DFT results

inverse spinel Zn2SnO4 (Imma, No. 74) | DFT (r2SCAN) | isochoric specific heat at 298 K: 0.437 J/(g K)
CuSc5Te8 (F-43m) | r2SCAN+rVV10 | isochoric specific heat at 298 K: 0.256 J/(g K)
BaNiO2 (Cmcm, No. 63) | r2SCAN+U | isochoric specific heat at 298 K: 0.355 J/(g K)
LiLaTiO4 (P4/nmm, No. 129) | DFT (r2SCAN) | isochoric specific heat at 298 K: 0.525 J/(g K)
SrSeO3 (P21/c) | r2SCAN+rVV10 | isochoric specific heat at 298 K: 0.459 J/(g K)
Ba2Zn2Sb2O (P63/mmc, No. 194) | r2SCAN+rVV10 | isochoric specific heat at 298 K: 0.249 J/(g K)
PaTiI6 (P-31m) | r2SCAN+U+rVV10 | isochoric specific heat at 298 K: 0.188 J/(g K)
AgSbTeO6 (P-31c, No. 163) | DFT (r2SCAN) | isochoric specific heat at 298 K: 0.368 J/(g K)